First-principles data

Formula	Case	Functional	Remark	Result
MFM capacitor at V = 0 (film: Pca21 Hf0.5Zr0.5O2 (001), both electrodes: Mo (110))	8 cation planes thick, ordered alloy, bcc Mo strained to fit the film, abrupt single-domain model, polarization counted from cubic fluorite, with 1 O removed for each outermost cation at its top interface, at the bottom electrode	PBEsol with a finer k-mesh on r²SCAN+rVV10 geometries	the same calculation in r2SCAN+rVV10 missed its lab check; includes any change in the interface's bonding	switching-induced shift of the electron injection barrier (P away from minus toward the electrode) -0.20 eV
MFM capacitor at V = 0 (film: Pca21 ZrO2 (111), both electrodes: Ru (0001))	6 cation planes thick, hcp Ru strained to fit the film, abrupt single-domain model, polarization counted from cubic fluorite, with 1/2 O added and 1/2 H added for each outermost cation at its top interface, at the top electrode	LDA on r²SCAN+rVV10 geometries	the same calculation in r2SCAN+rVV10 missed its lab check; includes any change in the interface's bonding	switching-induced shift of the electron injection barrier (P away from minus toward the electrode) -0.31 eV
(001)-oriented polar orthorhombic ZrO2 (space group Pca2_1) between short-circuited titanium-terminated TiN(111) electrodes	8 cation planes thick, rock-salt TiN strained to fit the film, abrupt single-domain model, polarization counted from cubic fluorite, with 1/2 F added for each outermost cation at its top interface, at the bottom electrode	TASK on r²SCAN+rVV10 geometries	the same calculation in r2SCAN+rVV10 missed its lab check; a band edge is near the Fermi level in r2SCAN+rVV10, so carriers may spill into the film; electrons in the film probably pin an interface's barrier; includes any change in the interface's bonding	switching-induced shift of the electron injection barrier (P away from minus toward the electrode) 0.89 eV
MFM capacitor at V = 0 (film: Pca21 HfO2 (111), both electrodes: Ru (0001))	6 cation planes thick, hcp Ru strained to fit the film, abrupt single-domain model, polarization counted from cubic fluorite, with 1/2 O removed for each outermost cation at its top interface, at the bottom electrode	RPBE on r²SCAN+rVV10 geometries	the same calculation in r2SCAN+rVV10 missed its lab check; includes any change in the interface's bonding	switching-induced shift of the electron injection barrier (P away from minus toward the electrode) -0.29 eV
a shorted capacitor of wurtzite Al0.67Sc0.33N (0001) between Pt(111) electrodes	8 cation planes thick, ordered alloy with zigzag chains of the rarer cation, fcc Pt strained to fit the film, abrupt single-domain model, with Ru in place of the metal of the electrode's first plane at its top interface, at the top electrode	r²SCAN+rVV10	this method missed its lab check; an electrode reconstructed; includes any change in the interface's bonding	switching-induced shift of the electron injection barrier (P away from minus toward the electrode) -0.23 eV; effective screening length λ_eff -0.009 Å
Pca2_1 Hf0.5Zr0.5O2(111) ferroelectric capacitor with Pt(111) electrodes under short-circuit boundary conditions	6 cation planes thick, ordered alloy, fcc Pt strained to fit the film, abrupt single-domain model, polarization counted from cubic fluorite, with 1 O removed for each outermost cation at its top interface, at the bottom electrode	RPBE on r²SCAN+rVV10 geometries	the same calculation in r2SCAN+rVV10 missed its lab check; an electrode reconstructed; includes any change in the interface's bonding	switching-induced shift of the electron injection barrier (P away from minus toward the electrode) -0.18 eV
MFM capacitor at V = 0 (film: Pca21 Hf0.5Zr0.5O2 (001), both electrodes: Ti (0001))	film thickness 8 cation planes, ordered cation arrangement, misfit strain taken up by hcp Ti, sharp interfaces, no domain walls, P measured from cubic fluorite	spin-polarized r²SCAN+rVV10 on geometries relaxed without spin	the same calculation in r2SCAN+rVV10 missed its lab check; includes any change in the interface's bonding	switching-induced shift of the electron injection barrier (P away from minus toward the electrode) 0.49 eV
a shorted capacitor of wurtzite Al0.67Sc0.33N (0001) between Mo(110) electrodes	8 cation planes thick, ordered alloy with zigzag chains of the rarer cation, bcc Mo strained to fit the film, abrupt single-domain model, with 1 N removed and 1 O added for each outermost cation at its top interface, at the top electrode	LDA on r²SCAN+rVV10 geometries	the same calculation in r2SCAN+rVV10 missed its lab check; includes any change in the interface's bonding	switching-induced shift of the electron injection barrier (P away from minus toward the electrode) 0.11 eV